Calculations on the (110) surface of Ni4TlPb4Bi8 [P21] (no spin) with r2SCAN yield a surface formation energy of 0.1 J/m².

Calculations on Rb$_{2}$Zr$_{4}$O$_{3}$N$_{3}$ [#156] with r2SCAN yield a V/N of 14 Å³/atom.

Calculations on Li$_{2}$CaHgAl$_{6}$Si$_{6}$O$_{24}$ [#147] with r2SCAN yield a V/N of 13 Å³/atom.

With r2SCANh, we obtain for Ag$_{3}$AuIn$_{2}$(SO$_{4}$)$_{6}$ [#2] a calculated bandgap energy of 1.4 eV.

With the study of a defect (r2SCAN, against HSE06's band edges), we obtain for an interstitial H atom (H$_{i}$) in Na$_{4}$NbAlAs$_{4}$ [#23] a formation energy of the defect with the Fermi level at mid-gap, under growth conditions that favour it of 1.46 eV.

With r2SCAN, we obtain for KSc2W6Si6N18 [C2/m] a net magnetization of 0.0 μB/atom.

With r2SCAN, we obtain for Rb$_{2}$MgAlGe$_{2}$ [#51] a G of 15 GPa and a modulus of elasticity of 38 GPa.

With r2SCAN+rVV10, we obtain for Cd$_{14}$TiTe$_{16}$ [#111] a G of 12 GPa and a modulus of elasticity of 34 GPa.